At the r²SCAN level, Mg₄Ir₇Ge₆ [Im-3m, #229] shows a formation energy per atom of -0.49 eV atom⁻¹.
According to r²SCAN, Ba₂GaTaO₆ [Fm-3m, #225] has a formation energy per atom of -3.01 eV atom⁻¹.
According to r²SCAN+rVV10, SiOSe₃ [P3₁, #144] has a formation energy per atom of -0.95 eV atom⁻¹.
At the r²SCAN level, TlAgMgCdSe₄ [P3m1, #156] shows a formation energy per atom of -0.54 eV atom⁻¹.
According to HSE06, Ag₂O₃ [Fdd2, #43] (non-spin-polarized) has a formation energy per atom of 0.28 eV atom⁻¹. Experimentally, Ag2O3 (Fdd2) has a formation enthalpy of 33.9 kJ/mol (298 K).
At the r²SCAN level, BaPdIn₂ [Cmcm, #63] shows a formation energy per atom of -0.69 eV atom⁻¹.
According to HSE06, NaTaWO₆ [Cc, #9] has a formation energy per atom of -2.45 eV atom⁻¹.
According to r²SCAN+rVV10, Ta₈Nb₈InSe₇ [P4mm, #99] has a formation energy per atom of -0.54 eV atom⁻¹.
At the r²SCAN level, Ni₂Au₃Zn₂Ga [P4/mmm, #123] shows a formation energy per atom of -0.22 eV atom⁻¹.
At the r²SCAN+rVV10 level, CsTh₂P₃ [P-3m1, #164] shows a formation energy per atom of -1.34 eV atom⁻¹.
At the r²SCAN level, Zr2O [P-3m1] shows a formation energy per atom of -1.92 eV atom⁻¹.
According to r²SCAN, TiO(SO₄)·H₂O [P2₁2₁2₁, #19] has a formation energy per atom of -1.88 eV atom⁻¹.